At the HSE level, the point defect Si_Ti in macedonite (lead titanate) (remark: a further charge may be stable) shows an only thermodynamically stable charge state of 0.00 e.
According to HSE, the point defect S_Se in sphalerite zinc selenide has an only thermodynamically stable charge state of 0.00 e.
At the DD-RSH-CAM level, the point defect Sr_Ge in alpha-germanium telluride [No. 160] (remark: this method missed its lab check) shows an only thermodynamically stable charge state of 0.00 e.
According to HSE, the point defect N_As in B3 aluminum arsenide has an only thermodynamically stable charge state of 0.00 e.
According to HSE, the point defect O_i in 2H-tungsten diselenide (remark: a further charge may be stable; a lower state may be missing; this method missed its lab check) has an only thermodynamically stable charge state of 0.00 e.
According to r2SCAN+rVV10 with HSE06 band edges, the point defect Se_Te in trigonal tellurium [No. 152] (remark: this method missed its lab check) has an only thermodynamically stable charge state of 0.00 e.
At the DD-RSH-CAM level, the point defect S_Te in rhombohedral antimony telluride [No. 166] (on the 6c site with 3 Sb neighbours at a mean 3.00 Å) (remark: this method missed its lab check) shows an only thermodynamically stable charge state of 0.00 e.
At the DD-RSH-CAM level, the point defect O_i in 3R-molybdenum disulfide [No. 160] (remark: a further charge may be stable; a lower state may be missing; this method missed its lab check) shows an only thermodynamically stable charge state of 0.00 e.
At the r2SCAN with HSE06 band edges level, interstitial Na in ceria (CeO2) [Fm-3m] (remark: a lower state may be missing; a further charge may be stable) shows an only thermodynamically stable charge state of 1 e.
At the DD-RSH-CAM level, the point defect Sc_Ga in wurtzite gallium nitride [No. 186] shows an only thermodynamically stable charge state of 0.00 e.
According to DD-RSH-CAM, Sc on Ga's site in CuAu-ordered GaAlAs2 [P-4m2] (an ordered alloy) has an only thermodynamically stable charge state of 0.00 e.
According to HSE, the point defect La_In in wurtzite indium nitride (remark: this method missed its lab check) has an only thermodynamically stable charge state of 0.00 e.
According to r2SCAN with HSE06 band edges, interstitial Ni in zinc-blende GeSi [F-43m] (remark: a lower state may be missing; a further charge may be stable) has an only thermodynamically stable charge state of 0.00 e.
According to HSE, the point defect Sn_Si in 3C-silicon carbide has an only thermodynamically stable charge state of 0.00 e.
According to HSE, the point defect B_In in indium antimonide-I (remark: this method missed its lab check) has an only thermodynamically stable charge state of 0.00 e.